{"formula": "SiO2", "sg": "I-42d", "case": "+3% [110] uniaxial strain, lateral dimensions fixed", "observed": "unstrained SiO2 (phase not stated): band gap = 8.95 eV", "xc": "HSE06", "computed band gap [eV]": 7.43}